Q: What does LDA give for BaSrCo<sub>4</sub>P<sub>8</sub> (P4/mmm)?
A: The cell volume per atom is 16 Å³ per atom.

Q: What does HSE give for Pt4Co4Ga (I4/mmm)?
A: The cell volume per atom is 14 Å³ per atom.

Q: What does PET-OMat-S (machine-learned potential) give for Sr<sub>3</sub>Zn<sub>6</sub>Al<sub>3</sub>PbGe<sub>2</sub> (Fmm2)?
A: The cell volume per atom is 22 Å³ per atom.

Q: What does rev-vdW-DF2 give for In4S2Se3Te (Pm)?
A: The cell volume per atom is 27 Å³ per atom.